Simulation summary

Compound, Case, Functional, Remark, Trap depth Ec − Et (0/-2) [eV]
interstitial O in amorphous In-Ga-Zn-O with an In:Ga:Zn atomic ratio of 1:3:2, "site of a peroxide dumbbell at defect charge 0, one O lying 1.89 Å from Ga and 2.13 Å from In, its partner 1.93 Å from Ga and 2.55 Å from In", hybrid DFT (HSE06), "a learned potential made the glass; not checked against measurements, and a related check on crystals missed; the RPA puts such levels lower in energy; one site in one model", 1.22